transition-state theory on HSE06-D3(BJ)//r²SCAN+rVV10 with a CCSD(T) cluster correction predicts that the etch step (*O)3SiF + HCOOH(g) → (*O)2SiF(OCHO) + *OH (HCOOH breaking the Si-O back bond) on noncrystalline SiO₂ surface with 4.1 OH per 100 Å² (at the Si that starts bonded to F at 1.59, O at 1.60, O at 1.61 and O at 1.63 Å, whose 1.63 Å bond breaks, 1.45 nm² cell) (remark: r2SCAN+rVV10 missed its lab check on barriers; one patch of a glass that a learned potential made; one site of one small amorphous model; the reference surface relaxed to a lower form; the surface is metastable, as it has a lower form) has a log10 of the reaction rate per free site in s⁻¹ from the gas phase at 1 Torr and 250 °C of -5.2, a log10 of the reaction rate per free site in s⁻¹ from the gas phase at 1 Torr and 600 °C of -2.9, a log10 of the rate constant in s⁻¹ for reaction from the adsorbed state at 25 °C of -10.2, a log10 of the rate constant in s⁻¹ for reaction from the adsorbed state at 250 °C of -0.9 and a log10 of the rate constant in s⁻¹ for reaction from the adsorbed state at 600 °C of 4.1. transition-state theory on RPBE//r²SCAN+rVV10 predicts that the reaction GeH3CH3(g) → GeH2CH3* + H* (dissociative adsorption) at the two atoms of one dimer (bare Si and bare Si) on chlorine-passivated (2×1) reconstruction of the silicon (001) surface, outside the reaction site (2.36 nm² cell) (remark: r2SCAN+rVV10 missed its lab check on barriers) has a log10 of the reaction rate per free site in s⁻¹ from the gas at 1 Torr and 400 °C of 0.5, a log10 of the reaction rate per free site in s⁻¹ from the gas at 1 Torr and 600 °C of 0.8, a log10 of the reaction rate per free site in s⁻¹ from the gas at 1 Torr and 800 °C of 1.1 and a log10 of the reaction rate per free site in s⁻¹ from the gas at 1 Torr and 1000 °C of 1.3.